## Ga4NP2As [Cm]
PBEsol results
mean atomic volume: 18.1 A^3/atom

## CuZn2WO6 [P1]
AM05 results
maximum site-projected spin moment: 0.529 μ_B

## Ti2Au [I4/mmm], (0 0 1) surface, 11.1 Å film
HSE06 results
calculated Eg: 0.00 eV

## K3H2GeNO3 [P-1], substitutional In impurity at the Ge site, 1 in 4
PBEsol results
calculated largest energy gap near the Fermi level: 3.036 eV
calculated HOMO-LUMO gap: 0.000 eV

## Pb2RuBiO6 [P21/c], (001) surface, 8.3 Å film
r²SCAN+rVV10 results
remark: not the ground state; doubtful: it includes the strain energy of another functional's geometry
surface energy: 0.63 J/m²

## Ag3SbO4 [P4122]
HSE06 results
conduction-band effective mass: 0.35 mₑ

## BaCoSi2 [Pmmn], (1 0 0) surface, 7.7 Å film
HSE06 results
calculated Eg: 0.00 eV

## Fe9Pt2Ni [P4/mmm], neutral Ni vacancy, 48-atom cell, from the pure elements
TM results
remark: doubtful: it includes the strain energy of another functional's geometry
E_form: 2.20 eV

## Cs4Cu3NiAs4 [P1]
r²SCAN results
DOS within ~0.4 eV of EF: 0.496 states/eV per atom
spin polarization near EF: -25.02 %
maximum site-projected spin moment: 0.575 μ_B
formation energy referenced to the C2/m phases of CsCuAs and CsNiAs: -2.081 meV per atom

## HfNi4Al3 [P4/mmm], neutral Al-on-Hf antisite, 32-atom cell, from the pure elements
PBEsol results
E_form: -0.11 eV

## La3Rh2In3 [P-62m]
PBEsol results
DOS within ~0.4 eV of EF: 0.737 states/eV per atom
Hill shear modulus: 26.82 GPa
polycrystalline Young's modulus (Hill): 71.89 GPa
elastic tensor component C11: 108.4 GPa
elastic tensor component C12: 61.63 GPa
elastic tensor component C13: 61.09 GPa

## Rh2Si [Pnma], substitutional Sn impurity at the Si site, 1 in 8
AM05 results
remark: doubtful: it includes the strain energy of another functional's geometry
energy of substitution: 1.76 eV

## TiPt2S2Se4 [P-3m1]
LDA results
remark: doubtful: the average over energy may be far from the value at the Fermi level itself, and can even change the other way
DOS within ~0.4 eV of EF: 0.367 states/eV per atom

## Sc4AuSe3 [P2/c], neutral H at an interstitial site, 32-atom cell
PBEsol results
DOS within ~0.4 eV of EF: 0.530 states/eV per atom

## Y2ScGa6 [P6/mmm], (10-10) surface, 19.0 Å film
HISS results
calculated Eg: 0.00 eV

## Y3Ni7Ge4 [C2/m]
LDA results
DOS within ~0.4 eV of EF: 0.705 states/eV per atom

## VPd2Cu [P4/mmm], (110) surface, 9.6 Å film
r²SCAN results
WF: 4.57 eV

## SbBO3, sheet
BEEF-vdW results
calculated largest energy gap near the Fermi level: 3.855 eV
calculated HOMO-LUMO gap: 3.855 eV

## Zr2S [P-3m1]
AM05 results
DOS within ~0.4 eV of EF: 0.539 states/eV per atom

## Mo3Ru [Pm-3n], neutral Mo vacancy, 32-atom cell
r²SCAN results
mean radial displacement of the defect's first coordination shell (positive outward): -0.054 Å
largest atomic shift in the host crystal: 0.129 Å

## NbW2SSe5 [Cm]
PET-OMAD-S (machine-learned potential) results
remark: doubtful: it includes the strain energy of another functional's geometry
ΔHf: -0.75 eV atom⁻¹

## MgPd6Zn5 [Cmmm], (010) surface, 12.3 Å film
HSE06 results
calculated Eg: 0.00 eV

## Mo4Co3 [Cmmm]
PBEsol results
DOS within ~0.4 eV of EF: 1.093 states/eV per atom

## NbV4Pt5 [P4/mmm], Fe substituting for Pt (site 3 of 3), 20% Fe
mBEEF results
DOS within ~0.4 eV of EF: 0.854 states/eV per atom